{"compound": "SiCl4/C54-TiSi2(131) (Si/Ti-terminated, axis convention a < b < c)", "method": "rev-vdW-DF2", "zero-point energy change on adsorption (ΔZPE) [eV]": 0.01, "sum of net atomic Bader charges over the adsorbate [e]": -0.12, "work function shift on adsorption at 1 adsorbate per 1.11 nm² [eV]": -0.54, "ω_max of the adsorbate (harmonic) [cm^-1]": 606}
{"compound": "As-doped 2H-MoTe2 (P63/mmc) with 2.08% of Te sites substituted (5.4×10²⁰ cm⁻³)", "system": "bulk layered crystal, periodic array of neutral dopants, at the undoped r2SCAN+rVV10 lattice", "method": "r2SCAN on r2SCAN+rVV10 geometries", "remark": "not checked against measurements", "change in the Fermi level's distance below the VBM on including SOC (rigid bands of the undoped host holding as many holes) [eV]": -0.018}
{"compound": "the reaction Al(CH3)3* + MoOF4* → Al(CH3)3F* + MoOF3* on Mo(110)", "method": "rev-vdW-DF2", "remark": "the barrier may be too low, as DFT didn't follow the whole path", "stretched Mo-F bond length in the TS geometry (bond breaking) [angstrom]": 3.23, "transition-state Al–F distance for the bond being formed [angstrom]": 2.19, "imaginary frequency of the transition state (magnitude, rigid slab) [cm^-1]": 79, "q_Bader(ads) at the TS [e]": -2.33, "ZPVE correction to the forward barrier height [eV]": -0.03}
{"compound": "slab model of the tetragonal Hf0.5Zr0.5O2 (001) surface (P42/nmc, free-standing, 6 cation layers)", "system": "indexed on a 3.6 × 3.6 × 5.2 Å cell, Hf and Zr in alternate planes, bare", "method": "HSE06 on r2SCAN+rVV10 geometries", "remark": "not checked against measurements", "surface energy per unit area (mean of both faces) [J/m2]": 1.30, "relative energy ΔE referenced to monoclinic P21/c bulk [meV per cation]": 470.5, "energy of the uncleaved crystal above the bulk monoclinic phase (space group P21/c) [meV per cation]": 124.3, "unsigned vacuum potential jump ΔV_vac between opposite faces [eV]": 0.00}
{"compound": "free-standing GeO2(001) (α-PbO2-type parent phase, Pbcn, No. 60, thickness of 4 cation layers)", "system": "indexed on a 4.3 × 5.3 × 4.8 Å cell, bare", "method": "r2SCAN on r2SCAN+rVV10 geometries", "remark": "not checked against measurements", "bulk energy of the corresponding polymorph with respect to rutile (P42/mnm) [meV per cation]": 108.8}
{"compound": "gas-phase reaction PbBr3 → PbBr2 + Br", "method": "a collision-limit estimate on r2SCAN-D4//PBE0-D3(BJ)", "remark": "not checked against measurements", "log10 of the upper limit to the high-pressure-limit rate constant (s⁻¹) at 200 °C": 4.9, "log10 of the upper limit to the high-pressure-limit rate constant (s⁻¹) at 300 °C": 6.9, "log10 of the upper limit to the high-pressure-limit rate constant (s⁻¹) at 400 °C": 8.3}
{"compound": "adsorbed SF6 on a dried amorphous SiO2 surface having strained, exposed Si atoms and 1.4 free OH groups per nm²", "system": "coverage 0.69 per nm², intact", "method": "r2SCAN+rVV10", "remark": "one small patch, and a learned potential made the glass; the surface is metastable, as it has a lower form", "adsorbate charge state from Bader charge analysis (net charge, electron gain negative) [e]": -0.02, "vacuum energy level shift on adsorption [eV]": -0.06}
{"compound": "the gas-phase dissociation TeCl(NEtMe) → Te(NEtMe) + Cl", "method": "r2SCAN-D4//ωB97X-D3(BJ)", "remark": "not checked against measurements", "D_0 [eV]": 2.73}
{"compound": "N dangling bond (backed by three Si) with added H near the interface of Si3N4 on Si(111)", "system": "5.1 Å into the amorphous Si3N4 from interface 1", "method": "DFT (r2SCAN)", "remark": "one site in one model; a lower structure may be missing; not checked against measurements", "dissociation energy to release a free H atom with the Fermi level at the VBM of Si (positive if bound) [eV]": 3.18, "binding energy relative to an isolated H atom with the Fermi level at Si midgap (positive = bound) [eV]": 2.80, "binding energy Eb with respect to a free H atom (EF at the Si CBM, Eb > 0 if bound) [eV]": 2.42}
{"compound": "monoclinic HfO2(010) between W(110) electrodes", "system": "Hf atom (bonded to 4 O at 2.03 to 2.17 Å and 3 W at 3.03 to 3.61 Å; 3.0 Å into the monoclinic HfO2(010) from the electrode's outer plane) in a stack", "method": "LAK ΔSCF on r2SCAN geometries", "remark": "atoms' shifts narrowly missed their lab check; one small model of the interface; a final state screened by an electron from the metal, up to 1 eV under the poorly screened one; the oxide's binding energies are probably too high", "ΔEB(Hf 4f) relative to HfF4 vapor (solid referred to the Fermi level, vapor to the vacuum level) [eV]": -9.00}
{"compound": "gas-phase dissociation SnMe2(tBu) → SnMe2 + tBu", "method": "ωB97M-V//ωB97X-D3(BJ)", "remark": "not checked against measurements", "D_0 [eV]": 1.28}
{"compound": "the reactant complex of the gas-phase oxidative addition Ir(MeCp) + SiH2Cl2 → IrH(SiHCl2)(MeCp)", "system": "triplet", "method": "ωB97X-D3(BJ)", "Si–H separation for the bond that undergoes scission in the reaction [angstrom]": 1.48, "Si-H Mayer bond order (bond broken by the reaction)": 0.90, "r_Ir–Si (bond formed during the reaction) [angstrom]": 2.54, "Ir-Si Mayer bond order (bond formed by the reaction)": 0.58, "r_Ir–H (bond formed during the reaction) [angstrom]": 2.95, "Ir-H Mayer bond order (bond formed by the reaction)": 0.03}
{"compound": "hydroxylated monoclinic ZrO2(-111), with 4.5 bridging OH per nm²", "system": "reaction C3H9Si* + H2 → C3H10Si + H* at a full inhibitor layer of (dimethylamino)trimethylsilane (bound by SiMe3(NMe2) + H* → SiC3H9* + C2H7N; 3.0 per nm²), 1.33 nm² cell", "method": "r2SCAN+rVV10", "dTS(Si–H) of the bond formed in the reaction [angstrom]": 1.84, "dTS(H–O) of the bond formed in the reaction [angstrom]": 1.09, "H-H separation in the transition state, bond broken in the reaction [angstrom]": 1.20, "Si–O separation at the saddle point for the bond that breaks [angstrom]": 1.77, "TS imaginary frequency (lower bound) [cm^-1]": 847}
{"compound": "amorphous InGaZnO4 generated with a cooling rate of 3 K/ps", "system": "O atom (bonded to 1 In, 2 Ga and 1 Zn at 1.90 to 2.36 Å), defect-free, quenched sample 5", "method": "HSE06 on r2SCAN geometries", "remark": "such values missed their lab check; a learned potential made the glass", "electric quadrupole coupling constant C_Q of the O-17 nucleus [MHz]": 4.93}
{"compound": "lanthanum-doped Hf0.5Zr0.5O2 in the polar Pca2_1 phase, La on 12.5% of cation sites with compensating V_O on 3.12% of O sites", "system": "stress-free, one quasi-random Hf14Zr14La4O62 cell, uniform polarization reversal with oxygen crossing the cation planes, through Pbcm", "method": "DFT (PBEsol)", "remark": "not checked against measurements; includes an atom's hop to another site", "energy barrier for polarization reversal [meV per formula unit]": 168.8, "reaction energy of polarization switching, E_final − E_initial, without dopant rearrangement [meV per formula unit]": 47.6, "half the switched polarization along c [μC/cm2]": 73.7}
{"compound": "clean (0001) surface of ruthenium", "system": "reaction RuCp2 → C10H9Ru* + H* (by C-H scission; RuCp2 = bis(cyclopentadienyl)ruthenium) at a full inhibitor layer of butanal (bound by butanal → C4H7O* + ½ H2; 3.8 per nm²), 1.57 nm² cell", "method": "r2SCAN+rVV10", "remark": "the inhibitors move aside, over an unknown barrier", "C–H distance between the reacting atoms in the transition state [angstrom]": 1.66, "H–Ru distance between the reacting atoms in the transition state [angstrom]": 1.73, "C–Ru distance between the reacting atoms in the transition state [angstrom]": 2.16}